DFT results

Formula & Method & Remark & Result \\
\hline
Fddd TiSi2(001) on I-4 InPS4(100) & r2SCAN+rVV10 & this method failed a lab check: work of separation & work of separation 1.24 J/m2 \\
ZnSnP2 (110) (I-42d) on top of CuBr (110) (F-43m) & r2SCAN+rVV10 & - & work of separation 1.09 J/m2; closest approach of atoms across the junction 2.17 Å; interface dipole potential step -0.06 eV \\